DFT results

compound & symmetry & case & functional & remark & result \\
\hline
LaSc$_2$Ga$_2$ & I4/mmm, #139 & - & r2SCAN+SOC & - & density of states within about 0.2 eV of the Fermi level 0.714 states/eV per atom \\
Zr$_3$Ti$_2$Zn (1 1 0) surface & P4/mmm, #123 & slab thickness = 6.4 Å & DFT-LDA & doubtful & density of states within about 0.2 eV of the Fermi level 1.528 states/eV per atom \\
AuZn$_5$ (0 1 0) surface & P2$_1$/m, #11 & slab thickness = 12.0 Å & DFT (PBEsol) & doubtful & density of states within about 0.2 eV of the Fermi level 0.270 states/eV per atom \\
CaZnIn4 & - & (110) film, about 13 Å thick (on the ordered crystal's own axes), with Mg for the outermost Ca & HISS & - & density of states within about 0.2 eV of the Fermi level 0.294 states/eV per atom \\
ScZr$_2$Fe (0 0 1) surface & Pnma, #62 & slab thickness = 8.5 Å & DFT (PBEsol) & - & density of states within about 0.2 eV of the Fermi level 1.409 states/eV per atom \\
AgCu2 & P-3m1 & (11-20) surface, 4.0 Å film & DFT-LDA & doubtful: the k-mesh, or the interpolation on it, may be too coarse & density of states within about 0.2 eV of the Fermi level 0.291 states/eV per atom \\
BaFeN$_3$ (0 1 0) surface & C2/m, #12 & slab thickness = 8.9 Å & r2SCAN meta-GGA & - & density of states within about 0.2 eV of the Fermi level 0.121 states/eV per atom; spin polarisation near the Fermi level 63.56 %; largest spin moment on one atom 1.735 μB \\
TaPt$_2$ (0 0 1) surface & Pnma, #62 & slab thickness = 4.3 Å & HSE06 hybrid DFT & - & density of states within about 0.2 eV of the Fermi level 0.335 states/eV per atom \\